crystal  symmetry  case  theory  theoretical band gap [eV]
cubic Co6Ti2B  Fm-3m  -  MS2  0.00
monoclinic Sc4SiGeSe2  P2/m  lattice parameters set to Sc4SiGeS2 values  PBEsol  0.00